orthorhombic K$_{2}$AgAu$_{2}$ (Imm2, #44) / r²SCAN+rVV10 / volume 26.7 Å³ per atom